Computed values

Compound, Symmetry, Case, Method, Remark, Result, observed
Mg3Nb2O7F, Cm, far pair, PBEsol, -, lattice constant a 11.50 Å; lattice constant b 6.187 Å; lattice constant c 10.20 Å; shortest distance between the two F atoms 5.293 Å, -
ZrPd2Sb, P63/mmc, -, HSE06, -, density of states within about 0.2 eV of the Fermi level 0.463 states/eV per atom, -
Cu2CdSiS4, Pmn21, "Mn substituting for Si, 1 in 4", HSE06, -, computed widest gap near the Fermi level 1.688 eV; computed gap between filled and empty levels 0.000 eV; net spin moment of the cell 3 μB; largest spin moment on one atom 3.986 μB, "undoped Cu2CdSiS4 (orthorhombic, Pmn21): band gap 2.45 eV"
InAg8, I4/mmm, "(100) surface plane, 13.0 Å slab", r2SCAN, doubtful, work function 4.1 eV, -
In2PSb, Amm2, -, r2SCAN, -, formation energy 0.0 eV/atom, -
PbGaAlBr6, R3, -, rev-vdW-DF2, -, formation energy -1.1 eV/atom, -
Co6Ti7, R-3m, "(10-11) surface plane, 12.5 Å slab", HSE06, -, computed band gap 0.0 eV, -
AlIn2Sr2, C2/m, "(100) surface plane, 10.4 Å slab", HSE06, doubtful: it includes the strain energy of another functional's geometry, surface energy 0.9 J/m2, -
La4CaN4, I4/m, "(100) surface plane, 8.2 Å slab", HSE06, -, density of states within about 0.2 eV of the Fermi level 0.288 states/eV per atom, -
CoPSe, Pca2_1, -, r2SCAN, -, computed band gap 1.1 eV, -
CdPb3S4, Imm2, -, SG4, doubtful: it includes the strain energy of another functional's geometry, formation energy -0.4 eV/atom, -
Ta3AsP2, P-6m2, "(11-20) surface, 9.9 Å film", mBEEF, -, density of states within about 0.2 eV of the Fermi level 0.361 states/eV per atom, -
AlCuRu4Mo2, R-3m, "(11-20) surface plane, 10.6 Å slab", LDA, doubtful: it includes the strain energy of another functional's geometry, surface energy 3.1 J/m2, -
Ni4MgAs2, P4_2/mnm, "(001) surface plane, 7.3 Å slab", PBEsol, -, work function 4.7 eV, -
GaRh6Sc5, Immm, -, r2SCAN, -, density of states within about 0.4 eV of the Fermi level 0.303 states/eV per atom, -
Zn2CdSe2Te, P3m1, "(11-20) surface plane, 8.4 Å slab", HISS+SOC, -, computed band gap 2.7 eV, -
NbO, Pm-3m, -, WC, -, density of states within about 0.4 eV of the Fermi level 0.397 states/eV per atom, -
Li3AlGa2O6, C2/m, -, PBEsol, -, static dielectric constant 14, -
Al6N2P3As, Cm, "neutral antisite phosphorus on the nitrogen sublattice (PN) (site 2 of 2), 36-atom simulation cell, with respect to the elemental phases", r2SCAN+D4, -, formation energy 1.3 eV, -
InAuSb, F-43m, -, PET-OMat-S (machine-learned potential), -, volume 26 Å³/atom, -
CrIrSc2O8, Cmmm, "neutral oxygen monovacancy (VO) (next to 1 Ir and 2 Sc), 24 atoms per supercell", PBEsol, doubtful: the cell isn't fully relaxed, density of states within about 0.4 eV of the Fermi level 0.532 states/eV per atom; spin polarisation near the Fermi level 17.84 %; net spin moment of the cell 3.65 μB; largest spin moment on one atom 1.692 μB, -
NbHf2C3, I4/mmm, "neutral antisite niobium on the hafnium sublattice (NbHf), 30-atom simulation cell, with respect to the elemental phases", LDA, doubtful: it includes the strain energy of another functional's geometry, formation energy 1.0 eV, -
Zn2Pt3V, P4/mmm, -, r2SCAN, -, volume 14 Å³/atom, -
VW3, Fm-3m, "(110) surface, 4.4 Å film", WC, doubtful: it includes the strain energy of another functional's geometry, surface energy 3.4 J/m2, -